Simulation summary

| Formula | System | Method | Remark | Result |
|---|---|---|---|---|
| polar o-Hf0.5Zr0.5O2 with 12.5% of the cations replaced by Gd and 3.12% of the O sites left vacant as compensation | (001) film, 0% biaxial strain, one Hf14Zr14Gd4O62 SQS | GGA-PBEsol | not checked against measurements; 4f levels left out | calculated energy band gap (counting any defect levels) 3.73 eV |
| α-Al2O3 | Zr_Al–H_i complex, charge +1, spin 1/2, about C1 symmetry, nucleus: Zr with 1 H at 1.93 Å and 6 O at 1.99 to 2.14 Å, part of the defect, 1.93 Å from the atom with the most spin | HSE | this charge is never the stable one | e²qQ/h (⁹¹Zr) -4.57 MHz; η 0.28; atomic spin population (Voronoi partitioning) 0.111 electrons; s-orbital spin population in the atom's PAW sphere 0.018 electrons; site-projected net spin of p character (PAW sphere) 0.010 electrons; integrated d spin density inside the atomic PAW sphere 0.101 electrons |
| rutile GeO2(110) covered by 5.6 terminal F and 5.6 bridging F atoms per nm² | etch step *GeF2 + *O + HF(g) + H2O(g) → *GeF2-F + *O-H + H2O(g) (HF splitting its H-F bond over GeF2 and O, with H2O as the proton's relay), Ge site with starting neighbours O 1.84, O 1.84, O 1.86, O 1.86, F 1.92, F 1.92 Å, cell area 1.07 nm² | r2SCAN+rVV10 | other bonds change too; sensitive to the slab's thickness | zero-point contribution to ΔE_rxn from separated reactants to separated products 0.15 eV |
| single In atom adsorbed on Rh(111) | - | transition-state theory on PBEsol | the same calculation in r2SCAN+rVV10 missed its lab check on barriers; only a scale, as the barrier is under 3 kT | Γ_hop per path in the easiest direction at 100 °C 1e+11 s⁻¹; Γ_hop per path in the easiest direction at 250 °C 2.1e+11 s⁻¹; Γ_hop per path in the easiest direction at 400 °C 3.1e+11 s⁻¹ |
| bare Ru(0001) surface | band of the Ru-C stretch of CH bonded to two C and Ru (mixed with the skeletal bend at CH bonded to two C and Ru; the higher in wavenumber of 2 such; one mode per cell) at the reacting site after the step RuCp2 → Ru(C5H5)* + C5H5*, lateral cell size 1.0 nm² | r2SCAN+rVV10 | such values missed their lab check in r2SCAN+rVV10; the product may have lower forms | ν̃_harm 390 cm^-1; harmonic frequency ω of the deuterated analog (D for H) 377 cm^-1 |
| amorphous Ga-Zn oxide (Ga:Zn = 1:1) | Zn atom (bonded to 4 O at 1.88 to 2.21 Å), defect-free, quenched sample 3 | r2SCAN with semicore states | such values missed their lab check; a learned potential made the glass | ⁶⁷Zn quadrupolar coupling constant C_Q -39.3 MHz |
| bilayer of GaSe-type GaInS2 (S-Ga-In-S from the bottom) on PtSe2 in AbC AccA stacking | anion positions in capital letters, lowest plane first, strained to remove the lattice mismatch | optB86b-vdW | not checked against measurements | calculated energy band gap 1.26 eV |
| H-covered AlN(000-1) surface | reaction CH3(g) + H* → CH4(g) (abstraction by a radical) at a surface N atom, top layer 75% H-covered, surface cell of 1.00 nm² | transition-state theory on RPBE//r2SCAN+rVV10 | r2SCAN+rVV10 missed its lab check on barriers | common logarithm of the reaction rate in s⁻¹ per open site under 1 Torr of reactant gas at 1100 °C 2.7; common logarithm of the reaction rate in s⁻¹ per open site under 1 Torr of reactant gas at 1350 °C 3.1; common logarithm of the reaction rate in s⁻¹ per open site under 1 Torr of reactant gas at 1600 °C 3.4 |